{"formula": "ordered Cs₀.₂K₀.₆Na₀.₂H", "sg": "#8", "xc": "DFT-LDA", "remark": "doubtful: the cell and its end members may not have kept one structure", "excess enthalpy over a mechanical mixture of C2/m CsK₄H₅ and C2/m CsNa₄H₅ [meV atom⁻¹]": 12.96}